Calculated properties

initially unpassivated palladium (111) surface with bromine adsorbed to an areal density of 1.3 atoms/nm², 0.79 nm² supercell by r2SCAN+rVV10 (remark: its electronic state is in doubt; r2SCAN+rVV10's magnetism here may be an artefact; this method missed its lab check on level shifts) -> WF 5.26 eV, shift in work function (ΔΦ) caused by the surface modification 0.00 eV